Compound & Symmetry & Case & Method & Remark & Result \\
\hline
La3Y3TaNbO14 & P1 & - & SCAN & doubtful & average electron effective mass 1.67 m_e \\
BiNaCs2F6 & Fm-3m, No. 225 & at the lattice parameters of Cs2CuBiF6 & MACE-MPA-0 (machine-learned potential) & - & lowest zone-centre optic mode frequency (negative when imaginary) 51.49 cm⁻¹ \\
AlGaInP3 & P3m1, No. 156 & sheared by +1.5% between the [0001] and [11-20] axes & GGA-PBE & - & lowest zone-centre optic mode frequency (negative when imaginary) 59.27 cm⁻¹ \\
ZrSiC2 & P63mc, No. 186 & - & GGA-PBEsol & - & heat of formation 0.02 eV per atom \\
NiAs-type BaO & P63/mmc & - & vdW-DF & - & directionally averaged hole effective mass (harmonic mean) 0.819 m_e \\
Cu3IrTi4 & P4/mmm, No. 123 & - & GGA-PBEsol & - & heat of formation -0.28 eV per atom \\
KCsSe & F-43m, No. 216 & - & GW (G0W0 from PBE) & - & calculated min. direct gap 3.804 eV \\
WSe3 & P4/nmm, No. 129 & - & r2SCAN meta-GGA & - & average volume per atom 35.0 Å^3/atom \\
ordered Mg0.5Zn0.5O & Cm, No. 8 & +0.5% biaxial strain parallel to (010) & GGA-PBEsol & - & total energy per atom referenced to zero strain 0.267 meV per atom; mean in-plane stress σ∥ (positive = tensile) 0.869 GPa \\
TaMoS2Se2 & P3m1 & - & optB88-vdW & - & density of states N(E) averaged over approximately EF ± 0.4 eV 0.353 states/eV per atom \\
TaS2 & - & 2D form, biaxial in-plane strain ε = -2.4% & WC+SOC & - & calculated Eg 0.00 eV \\
Ge2Bi2Te5 & Cm, No. 8 & - & PET-OMAD-S (machine-learned potential) & without LO-TO splitting & highest Γ-point phonon frequency 160 cm⁻¹ \\